DFT results

At the DFT-PBEsol level, WNbSi4 (space group #129) shows an intrinsic resistivity at 300 K of 16.8 uOhm cm.
At the DFT-r2SCAN level, RuCuAl4 (space group R-3m) shows an intrinsic resistivity at 300 K of 18.8 uOhm cm.
At the DFT-PBEsol level, MgSi (space group #63) shows an intrinsic resistivity at 300 K of 15.6 uOhm cm.
At the DFT-PBEsol level, SrPd4Ag (space group F-43m) shows an intrinsic resistivity at 300 K of 20.3 uOhm cm.
At the DFT-PBEsol level, Ag2GeSn (space group #123) shows an intrinsic resistivity at 300 K of 13.2 uOhm cm.
At the DFT-r2SCAN level, YTi2Al4 (space group #139) shows an intrinsic resistivity at 300 K of 36.9 uOhm cm.
At the DFT-r2SCAN level, Hf4InSnN2 (space group #187) shows an intrinsic resistivity at 300 K of 25.5 uOhm cm.
According to DFT-r2SCAN, Ta3TiW4 (space group #123) has an intrinsic resistivity at 300 K of 13.9 uOhm cm.
At the DFT-r2SCAN level, Ba2MgIn3 (space group #8) shows an intrinsic resistivity at 300 K of 66.7 uOhm cm.
According to DFT-r2SCAN, TiMoCN (space group P31m) has an intrinsic resistivity at 300 K of 104.2 uOhm cm.
At the DFT-r2SCAN level, Sc2AsSe (space group #166) (cell parameters taken from Sc2AsS) shows an intrinsic resistivity at 300 K of 15.2 uOhm cm.
At the DFT-PBEsol level, NbP4 (space group #15) shows an intrinsic resistivity at 300 K of 29.9 uOhm cm.
According to DFT-PBEsol, Ti3Nb3Ir2 (space group Pmm2) has an intrinsic resistivity at 300 K of 32.5 uOhm cm.
At the DFT-PBEsol level, Hf3VC4 (space group #47) shows an intrinsic resistivity at 300 K of 60.6 uOhm cm.
According to DFT-r2SCAN, Nb2Mo3N5 (space group #187) (cell parameters taken from W2Mo3N5) has an intrinsic resistivity at 300 K of 68.3 uOhm cm.
According to DFT-PBEsol, NbTi2C2N (space group #156) (cell parameters taken from HfTi2C2N) has an intrinsic resistivity at 300 K of 32.2 uOhm cm.
At the DFT-r2SCAN level, ZnAg3 (space group #47) (cell parameters taken from MgAg3) shows an intrinsic resistivity at 300 K of 6.0 uOhm cm.
At the DFT-r2SCAN level, ZrTi2Ru (space group #123) shows an intrinsic resistivity at 300 K of 29.3 uOhm cm.
According to DFT-PBEsol, YPdGa2 (space group R-3m) has an intrinsic resistivity at 300 K of 27.7 uOhm cm.
At the DFT-PBEsol level, CaLuGaSi (space group #38) (cell parameters taken from CaLaGaSi) shows an intrinsic resistivity at 300 K of 63.6 uOhm cm.
At the DFT-r2SCAN level, Sc3RuRh2Ga3 (space group #189) shows an intrinsic resistivity at 300 K of 64.3 uOhm cm.
According to DFT-PBEsol, Mg5Li (space group #189) has an intrinsic resistivity at 300 K of 6.2 uOhm cm.
At the DFT-r2SCAN level, Ag3Al5 (space group Cmm2) shows an intrinsic resistivity at 300 K of 7.7 uOhm cm.
At the DFT-PBEsol level, NbVMo2 (space group #225) shows an intrinsic resistivity at 300 K of 5.4 uOhm cm.